## free-standing α-Al2O3 in the corundum structure (R-3c, (01-12) slab, thickness = 8 cation layers), orientation given for a 4.8 × 4.8 × 13.0 Å bulk cell, uncapped film at its equilibrium in-plane lattice constants, areas referred to the as-cut film
r2SCAN+rVV10 results
remark: not checked against measurements
ECN of cation layer 1 from each surface, averaged over the two sides: 4.8
ECN of cation layer 2 from each surface, averaged over the two sides: 5.8
ECN of cation layer 3 from each surface, averaged over the two sides: 5.8
ECN of cation layer 4 from each surface, averaged over the two sides: 5.8

## amorphous Ta2O5 with 4.7 OH per nm², reaction OH* + EtOH → OEt* + H2O (EtOH = ethanol), 1.27 nm² cell, gas at 10 Pa
transition-state theory on HSE06-D3(BJ)//r2SCAN+rVV10 results
remark: r2SCAN+rVV10 missed its lab check on sticking probabilities; one patch of a glass that a learned potential made; the slab has a lower form
Arrhenius activation energy for reaction from the adsorbed state (250 °C): 0.63 eV
log k (base 10, k in s⁻¹) for the surface reaction from the adsorbed state at 250 °C: 6.4
log10(k_rev/s⁻¹) at 250 °C: 8.5
log10 of the fraction of impinging molecules that react at 250 °C: -0.8

## interstitial O in a non-crystalline In-Ga-Zn mixed oxide (In:Ga:Zn = 5:1:6 by moles of metal), at a site where it rests at charge 0 as a peroxide ion, with O bonded to Zn at 1.97 Å, Zn at 1.99 Å, and O bonded to In at 2.15 Å, In at 2.24 Å
HSE06 (relaxed in HSE06) results
remark: a learned potential made the glass; not checked against measurements, and a related check on crystals missed; one site in one model
Ec − ε(1-/0): 0.00 eV
Ec − ε(2-/1-): 0.91 eV
ε(2-/0) − Ev: 1.83 eV
ε(1-/0) − Ev: 2.29 eV
ε(2-/1-) − Ev: 1.37 eV

## Al-terminated θ-CuAl2(100) with one adsorbed Cl atom per cell, cut with its top layer 1.09 Å above the next (Al) layer, 115 Å² surface cell
r2SCAN + Boltzmann transport results
remark: this method missed its lab check on pure metals; the bare face reconstructs in this cell; includes a change of the whole surface's reconstruction
non-specularity 1 − p of electron scattering (0 if specular): 0.475
direction-averaged (ρ − ρ_bulk)·d per surface of a thick film: 6.93 μΩ cm nm
one surface's contribution to (ρ − ρ0)d in a thick film with current along [001]: 5.76 μΩ cm nm
one surface's contribution to (ρ − ρ0)d in a thick film with current along [010]: 8.11 μΩ cm nm
diffuse-scattering cross-section of a single defect: 0.8 Å²
increase in ρt over the clean surface, normalized to 1 defect per nm²: 0.12 μΩ cm nm

## P substituting for Al at the coincidence interface of Al3Sc(111) with Ru(0001), substituting on the most compressed Al site, one solute atom per 0.87 nm², matched at 3:13 surface cells, rotated by 16.1°, Ru strained by 2.7% and 2.7%
DFT (r2SCAN) results
remark: not checked against measurements; an idealized interface, with no sites tried inside the Ru
segregation energy relative to a substitutional site in bulk Al3Sc (negative = favorable segregation): -0.48 eV

## F–Ti pair (neutral atoms, isolated), lowest state found, referenced to the free atoms
scalar-relativistic MP2 results
remark: not checked against measurements
E_int at R = 0.125 Å: 9888.7 eV
E_int at R = 0.15 Å: 7224.3 eV
E_int at R = 0.2 Å: 4166.1 eV
E_int at R = 0.25 Å: 2592.1 eV
E_int at R = 0.3 Å: 1721.6 eV
E_int at R = 0.35 Å: 1209.1 eV

## amorphous SiO2 containing 1.4 free OH per nm², ligand transfer O* + Htfac → O-H* + tfac* (tfac = trifluoroacetylacetonate), which hands tfac to a top Si atom (originally bonded to 4 O), surface unit cell of 1.45 nm²
HSE06-D3(BJ)//r2SCAN+rVV10 results
remark: not checked against measurements; one patch of a glass that a learned potential made; the site is in a strained three-membered ring; the surface is metastable, as it has a lower form
energy barrier from the adsorbed state: 0.72 eV
ETS − E_separated reactants: 0.12 eV
overall barrier (largest rise from any state to a later one): 0.72 eV

## 4H-carborundum (P63mc), point defect Pb_C, Wyckoff 2b site, 4-fold coordinated by Si, mean neighbour distance 1.88 Å
G0W0 from r2SCAN + r2SCAN relaxation energies results
remark: spin-orbit coupling matters here, and is left out; an unsure finite-size correction; the host's gap may be too narrow; not converged with the cell's size; not checked against measurements
ε(2+/3+) − Ev: 0.36 eV